DFT results

RPBE run on copper (space group Fm-3m), under [110] uniaxial tensile stress (remark: not checked against measurements) finished: engineering tensile strain at the peak stress = 7.5 %